## rhombohedral Al1 H6 K1 Na2 [R3]
DFT (r2SCAN) results
DOS effective mass md* of the conduction band: 0.51 m_0
effective conduction band density of states (300 K): 9e+18 per cm³
energy of the next conduction band above the lowest one: 1.59 eV
effective mass (holes): 3.1 m_0
effective hole mass for density of states calculations: 5.5 m_0
VB effective density of states at 300 K: 3.2e+20 per cm³

## La2Pt3Si [Pmm2]
DFT (r2SCAN) results
ε2 at 0.5 eV excluding the intraband (Drude) term: 56
ε2 at 0.75 eV excluding the intraband (Drude) term: 54
ε2 at 1 eV excluding the intraband (Drude) term: 39
ε2 at 1.25 eV excluding the intraband (Drude) term: 29
ε2 at 1.5 eV excluding the intraband (Drude) term: 20
ε2 at 2 eV excluding the intraband (Drude) term: 14

## tetragonal Mg1 Pt5 Sc4 [P4/mmm]
DFT (r2SCAN) results
R at λ = 450 nm: 34 %
R at λ = 550 nm: 60 %
R at λ = 633 nm: 69 %
R at λ = 650 nm: 69 %

## orthorhombic As2 Rb2 Zr1 [Ibam]
r²SCAN+rVV10 results
number of electrons in occupied 4p states per Rb atom: 6.0
Rb 4p-band center vs. VBM (occupied states): -11.87 eV
number of electrons in occupied 4d states per Zr atom: 2.8
number of electrons in occupied 4s states per As atom: 1.7
As 4s-band center vs. VBM (occupied states): -9.65 eV
number of electrons in occupied 4p states per As atom: 4.2

## orthorhombic In4 La1 Y1 [Imm2]
DFT (r2SCAN) results
La magnetic moment: 0.10 μB
Y magnetic moment: 0.13 μB

## monoclinic Ge2 Si2 Sr3 [C2/m]
DFT (r2SCAN) results
formation energy per atom: -0.6 eV per atom

## TiTa3 [P4/mmm]
DFT (r2SCAN) results
free-carrier plasma frequency: 6.16 eV
rms Fermi velocity ⟨v_F²⟩^(1/2): 4.41 ×10⁵ m/s
ρλ: 6.14 ×10⁻¹⁶ Ω m²
smallest intraband plasma frequency: 6.02 eV
plasma frequency along the direction where it is highest: 6.45 eV
product of bulk resistivity and mean free path (ρ0λ) along the optimal axis: 5.84 ×10⁻¹⁶ Ω m²

## tetragonal Rh2 Zn3 [P4/m]
DFT (r2SCAN) results
ħω_p (intraband, unscreened): 4.46 eV
energy of the lowest plasmon mode: 14.49 eV
−ε1/ε2 at 633 nm: 0.20
solar absorptance at zero transmittance: 42 %
visible transmittance T_vis at a film thickness of 10 nm: 27 %
width of the hyperbolic region: 0.00 eV

## orthorhombic As4 La5 S1 [Immm]
r²SCAN+rVV10 results
44 component of the elastic stiffness tensor in Voigt notation: 31.1 GPa
55 component of the elastic stiffness tensor in Voigt notation: 74.2 GPa
66 component of the elastic stiffness tensor in Voigt notation: 31.9 GPa

## rhombohedral As2 Ni2 O8 Ra1 [R-3]
r²SCAN+U results
total magnetic moment per atom: 0.0 μ_B/atom

## trirutile-type LiV2F6
r²SCAN+U results
volume: 11 Å³/atom

## orthorhombic Co2 Ir3 Rh3 [Immm]
DFT (r2SCAN) results
⟨q_Bader⟩(Co): 0.42 e
⟨q_Bader⟩(Rh): -0.01 e
⟨q_Bader⟩(Ir): -0.27 e

## MnAu6Ga [C2/m]
DFT (r2SCAN) results
manganese 3d density of states at the Fermi energy per eV per manganese atom: 0.22
gold 5d density of states at the Fermi energy per eV per gold atom: 0.084
gallium 4s density of states at the Fermi energy per eV per gallium atom: 0.10
gallium 4p density of states at the Fermi energy per eV per gallium atom: 0.44

## orthorhombic Ir2 Mg8 Pd1 [Immm]
DFT (r2SCAN) results
ε2 at 0.5 eV excluding the intraband (Drude) term: 57
ε2 at 0.75 eV excluding the intraband (Drude) term: 48
ε2 at 1 eV excluding the intraband (Drude) term: 40
ε2 at 1.25 eV excluding the intraband (Drude) term: 26
ε2 at 1.5 eV excluding the intraband (Drude) term: 19
ε2 at 2 eV excluding the intraband (Drude) term: 15

## tetragonal Fe2 Nb3 [P4/mmm]
DFT (r2SCAN) results
closest Nb–Fe contact distance: 2.68 Å
shortest Nb–Nb bond length: 2.82 Å

## orthorhombic As1 Ga2 Pt3 [Cmcm]
DFT (r2SCAN) results
formation energy per atom: -0.6 eV per atom